{"compound": "(111) surface of silicon with one H atop every top-layer Si atom", "system": "etch step (*Si)GeHF2 → *SiF + GeHF(g) (GeHF leaving), 1.15 nm² surface cell", "method": "transition-state theory on RPBE//r2SCAN+rVV10", "remark": "r2SCAN+rVV10 missed its lab check on barriers", "log10 k for crossing the barrier at 25 °C (k in s⁻¹)": -7.2, "log10 k for crossing the barrier at 250 °C (k in s⁻¹)": 1.4, "log10 k for crossing the barrier at 600 °C (k in s⁻¹)": 6.1}
{"compound": "clean Si(001)-2×1", "system": "reaction C2H4(g) → C2H4* (addition to dangling bonds; one C atom bonds to each site) at neighbouring atoms of two dimers in one row (bare Ge and bare Ge), 2.36 nm² cell", "method": "transition-state theory on r2SCAN+rVV10", "remark": "this method missed its lab check on barriers; a state with two lone dangling bonds may have a lower, spin-polarized form", "log₁₀ of the first-order rate constant for reaction from the adsorbed state, in s⁻¹, at 800 °C": 11.3, "log₁₀ of the first-order rate constant for reaction from the adsorbed state, in s⁻¹, at 1000 °C": 11.5}
{"compound": "a-SiO₂ at a surface coverage of 4.1 OH/nm²", "system": "reaction O-H* + GaMe3 → O-GaMe2* + CH4 (first ligand exchange), 1.45 nm² supercell", "method": "transition-state theory on HSE06-D3(BJ)//r2SCAN+rVV10 with a ωB97M-V cluster correction", "remark": "r2SCAN+rVV10 missed its lab check on barriers; one patch of a glass that a learned potential made", "log10 of the first-order rate constant in s⁻¹ for barrier crossing from the adsorbed state at 300 °C": 9.5, "log10 of the first-order rate constant in s⁻¹ for barrier crossing from the adsorbed state at 400 °C": 9.9}